First-principles data

Calculations on silicon diselenide (P42/nmc) with r2SCAN+rVV10 yield a computed lowest direct bandgap of 1.69 eV.

With r2SCAN+rVV10, we obtain for BeGaSiP3 (C2) a computed lowest direct bandgap of 1.31 eV.

Calculations on Re3Se4F (C2/m) with HSE06 hybrid DFT yield a computed lowest direct bandgap of 2.26 eV and a computed SOC-corrected band gap of 2.03 eV.

With r2SCAN+rVV10, we obtain for NiAs2S4 (P21/c) a computed lowest direct bandgap of 0.86 eV.

With r2SCAN meta-GGA, we obtain for Ba2GeSiP4 (Pbca) a computed lowest direct bandgap of 1.01 eV.

With r2SCAN+U, we obtain for CrMoO3 (R-3) a computed lowest direct bandgap of 3.00 eV and a computed SOC-corrected band gap of 2.92 eV.

With r2SCAN meta-GGA, we obtain for SrInO2(NO2) (P-1) a computed lowest direct bandgap of 2.34 eV.

Calculations on HgMnS2 (Pna21) with HSE06 hybrid DFT yield a computed lowest direct bandgap of 2.07 eV.

Calculations on Sc2CrMoN5 (P-1) with r2SCAN meta-GGA yield a computed lowest direct bandgap of 0.71 eV.

Calculations on Pa2HfO7 (R-3m) with HSE06 hybrid DFT yield a computed lowest direct bandgap of 4.66 eV.

With r2SCAN+U, we obtain for Mn2FeMoO6 (R3) a computed lowest direct bandgap of 0.45 eV.

With r2SCAN+rVV10, we obtain for CoHfS3 (R-3) a computed lowest direct bandgap of 0.87 eV.

With r2SCAN+rVV10, we obtain for YScTe3 (P63/mmc) a computed lowest direct bandgap of 1.12 eV.

Calculations on Ba3Sb2P4 (P21/c) with r2SCAN meta-GGA yield a computed lowest direct bandgap of 0.53 eV.

With r2SCAN meta-GGA, we obtain for Si3B3P3H16 (I212121) a computed lowest direct bandgap of 4.84 eV.

Calculations on Sr2Y2Se5 (P-1) with r2SCAN meta-GGA yield a computed lowest direct bandgap of 2.59 eV.

Calculations on W7Se10S12 (P1) with HSE06 hybrid DFT yield a computed lowest direct bandgap of 2.14 eV.

With HSE06 hybrid DFT, we obtain for W4Sb2Se11 (P312) a computed lowest direct bandgap of 0.99 eV and a computed SOC-corrected band gap of 0.79 eV.

With HSE06 hybrid DFT, we obtain for Na17Nd11Bi8O36 (Cm) (remark: 4f levels left out) a computed lowest direct bandgap of 1.34 eV and a computed SOC-corrected band gap of 1.20 eV.

Calculations on HgBF4 (R-3m) with HSE06 hybrid DFT yield a computed lowest direct bandgap of 4.43 eV.

With HSE06 hybrid DFT, we obtain for TaTcO4 (I41md) a computed lowest direct bandgap of 2.05 eV, a mass density of 8.39 g/cm3 and a decomposition energy (negative if stable) of 27 meV per atom.

Calculations on Zn3TiO5 (Pca21) with r2SCAN meta-GGA yield a computed lowest direct bandgap of 1.54 eV.

With HSE06 hybrid DFT, we obtain for CsCuGeS4 (P42/mnm) a computed lowest direct bandgap of 1.87 eV and a computed SOC-corrected band gap of 1.87 eV.

Calculations on In5As11O24 (C2) with HSE06 hybrid DFT yield a computed lowest direct bandgap of 4.33 eV and a computed SOC-corrected band gap of 4.26 eV.

Calculations on Sn2SiO4 (P2) with r2SCAN+rVV10 yield a computed lowest direct bandgap of 0.20 eV.

With r2SCAN+rVV10, we obtain for La2AlSe5 (Cm) a computed lowest direct bandgap of 1.27 eV.

With HSE06 hybrid DFT, we obtain for Ba2Zn4Mn2As2Te5 (I-4m2) a computed lowest direct bandgap of 1.40 eV, a computed SOC-corrected band gap of 1.29 eV and a mass density of 5.57 g/cm3.

With HSE06 hybrid DFT, we obtain for Rb7NaGe6Si2 (Pa-3) a computed lowest direct bandgap of 2.01 eV.

Calculations on YV4S8 (P63/mmc) with r2SCAN meta-GGA yield a computed lowest direct bandgap of 0.37 eV and a computed SOC-corrected band gap of 0.31 eV.

With HSE06 hybrid DFT, we obtain for Ca3Al2As4 (Pnnm) a computed lowest direct bandgap of 1.42 eV.

With r2SCAN meta-GGA, we obtain for Sb2Si3S6 (P-1) a computed lowest direct bandgap of 1.75 eV.

Calculations on LiGaGe-type lithium zinc antimonide with r2SCAN+rVV10 yield a computed lowest direct bandgap of 0.79 eV.